First-principles data

TiMn3Pd12 (P4/mmm) by DFT-r2SCAN -> bulk modulus 169 GPa
orthorhombic Rb3Bi5Cu2S10 (Pnnm, No. 58) by r2SCAN+rVV10 -> bulk modulus 38 GPa